Simulation summary

hydroxylated (101) face of α-cristobalite SiO2 with 4.9 OH nm⁻² present as single silanols, band of the bend of OH bonded to Hf and Si (one mode per cell) at the reacting site after the step Hf-O-H* + SiMe3(NMe2) → Hf-O-SiMe3* + HNMe2 (earlier: HfCl4 binds at O-H and loses Cl as HCl, then H2O replaces the grafted group's Cl with OH, releasing HCl (three times)), 1.6 nm² cell
functional: DFT (PBEsol)
remark: such values missed their lab check in r2SCAN+rVV10; another conformer than in r2SCAN+rVV10; the product may have lower forms
harmonic frequency ω: 947 1/cm

monoclinic HfO2, tantalum-for-hafnium substitution neighboring a zirconium-for-hafnium substitution, charge 0, spin 1/2, about C1 symmetry, nucleus: Zr with 7 O at 2.04 to 2.28 Å, part of the defect, 3.4 Å from the atom with the most spin
functional: r2SCAN on HSE06 geometries
Voronoi spin population of the atom: 0.029 electrons